compound, case, method, remark, result
"F atom transfer from adsorbed SiHF₂ to the Si-terminated Mo₅Si₃(110) surface, leaving SiHF*", -, rev-vdW-DF2, not checked against measurements, reaction energy (each species adsorbed separately) 0.66 eV
Si(100)-(2×1) passivated with one Cl per dimer atom (two per dimer), "etch step (*Si)2SiCl2 + F(g) → (*Si)SiCl2F + *Si• (F• breaking the Si-Si back bond; once the site has reacted with 1 Cl2), cell area 1.18 nm²", rev-vdW-DF2//r²SCAN+rVV10, not checked against measurements; includes the strain of a crowded layer; the path was followed in a higher electronic state, reaction energy (from the separated reactants to the product) -4.87 eV
elementary step CH₂NH* → CH₂N* + H* at the Si/Ti-terminated (0001) surface of Ti₅Si₃, -, optB88-vdW//rev-vdW-DF2, not checked against measurements; the program warned about an electronic state, reaction energy (each species adsorbed separately) -1.62 eV
Si₂H₆* → SiH₃SiH₂* + H* on Si-terminated tetragonal WSi₂(112) with 9.6 preadsorbed Si atoms/nm², A = 1.24 nm², optB88-vdW//rev-vdW-DF2, not checked against measurements; the surface itself rearranges, reaction energy (each species adsorbed separately) -0.65 eV
the reaction Si(CH3)(N(CH3)2)* → N(CH3)2* + SiCH3* on W(110), -, rev-vdW-DF2, not checked against measurements, reaction energy (each species adsorbed separately) -0.53 eV
CH₃* → CH₂* + H* on θ-CuAl₂(101) (Al/Cu-terminated), -, r²SCAN+rVV10//rev-vdW-DF2, not checked against measurements, reaction energy (each species adsorbed separately) 0.50 eV
vitreous La₂Hf₂O₇, "reaction La-O + NH3 → La-NH2 + H-O of one molecule with one La-O bond, single typical site, bond length 2.55 Å, first shell of target La: 8 O, of leaving O: 1 Hf and 3 La, angles to the bond at O: 101°, 111°, 115°", r²SCAN on r²SCAN+rVV10 geometries, the same calculation in r2SCAN+rVV10 missed its lab check on reaction energies; a learned potential made the glass; other bonds change too; the search is unsure in glasses with a metal; the attacked bond doesn't fully break; includes a lasting rearrangement of the glass, "reaction energy (from the free gas and the empty glass, negative if favourable) 1.55 eV"
reaction Al(N(CH3)2)(acac)* → Al(acac)* + N(CH3)2* on Al-terminated NiAl(100), acac: acetylacetonate, optB88-vdW//rev-vdW-DF2, this method puts whole depositions too far uphill, reaction energy (each species adsorbed separately) 0.36 eV
the reaction CH2N* → HCN* + H* on Al-terminated Ni2Al3(10-11), -, optB88-vdW//rev-vdW-DF2, not checked against measurements, reaction energy (each species adsorbed separately) 0.07 eV
COH* dissociation into OH* and C* on Rh(100), -, RPBE//rev-vdW-DF2, not checked against measurements, reaction energy (each species adsorbed separately) -0.27 eV
LiF surface with (100) orientation, "ligand transfer F* + Hacac → acac* + HF, which hands acac to a top Li atom (originally bonded to 5 F), cell area 1.18 nm²", ωB97M-V//r²SCAN+rVV10, not checked against measurements; other bonds change too; the ligand ends on another atom, reaction energy (from the separated reactants to the separated products) 0.95 eV
the reaction ZrF3* → ZrF2* + F* on Si-terminated ZrSi2(021) (axes c < a < b), -, RPBE//rev-vdW-DF2, this method puts whole depositions too far uphill, reaction energy (each species adsorbed separately) 0.26 eV
CCCH(O)O* → HCOO* + C2* on Ir(100), -, optB88-vdW//rev-vdW-DF2, not checked against measurements, reaction energy (each species adsorbed separately) -0.87 eV
amorphous SiO₂ with a surface OH density of 4.1 nm⁻², "reaction (O)2AlCl* + H2O → (O)2Al(OH)* + HCl (co-reactant's ligand exchange; following O-H* + AlCl3 → O-AlCl2* + HCl and then O-H* + O-AlCl2* → (O)2AlCl* + HCl; the grafted Al is bonded to two O and one OH of the surface), simulation cell of area 1.45 nm²", HSE06-D3(BJ)//r²SCAN+rVV10, not checked against measurements; one patch of a glass that a learned potential made, "reaction energy (from the separated reactants to the separated products) 0.50 eV; reaction energy (from the separated reactants to the separated products, at the best site found) 0.32 eV; reaction energy (from the separated reactants to the adsorbed products, before desorption) 0.24 eV; desorption energy of the gaseous product 0.27 eV"
"(001)-(2×1) surface of Ge, clean away from the reaction site", "reaction H* + Br* → HBr(g) (recombinative desorption) at neighbouring atoms of two dimers in one row (Ge-H and Sn-Br), surface supercell of 2.56 nm²", r²SCAN+rVV10, not checked against measurements, reaction energy (to the separated products) 1.87 eV
"beta-Si₃N₄ (0001) surface, 6.0 NH₂/nm² + 6.0 NH/nm²", "reaction N-SiH2(NEt2)* + NH2 → N-SiH2(NH2)* + NEt2 (ligand's substitution by a radical; following N-H* + SiH2(NEt2)2 → N-SiH2(NEt2)* + HNEt2; the grafted Si is bonded to one NH of the surface), surface supercell of 1.50 nm²", RPBE//r²SCAN+rVV10, not checked against measurements, "reaction energy (from the separated reactants to the separated products) -1.09 eV; reaction energy (from the separated reactants to the adsorbed products, before desorption) -0.63 eV; desorption energy of the gaseous product -0.46 eV"